Formula  Symmetry  System  Method  Remark  Result
tetragonal La₂CsCAs  No. 99  -  PET-OMat-S (machine-learned potential)  without LO-TO splitting  ω_max(Γ) 220 cm^-1
orthorhombic Bi₂Na₂SO₃  No. 44  at 1 GPa  GGA-PBE  -  a-axis length 4.700 angstrom; lattice constant b 4.772 angstrom; cell length c 14.33 angstrom; ρ 5.623 g/cm³; average nearest-neighbor distance 2.353 angstrom; first-shell Bi bond distance (max.) 2.397 angstrom
rhombohedral ordered In₀.₂Ga₀.₈As₀.₄Sb₀.₆  No. 160  -  PET-OMat-S (machine-learned potential)  -  atomic volume 28.7 A^3/atom
rhombohedral Cu₂Pt₂Co  No. 160  -  GGA-PBEsol  -  a-axis length 2.665 angstrom; cell length c 31.56 angstrom; ρ 14.79 g/cm³; average nearest-neighbor distance 2.572 angstrom; smallest first-neighbour distance of platinum 2.594 angstrom; first-shell Pt bond distance (max.) 2.665 angstrom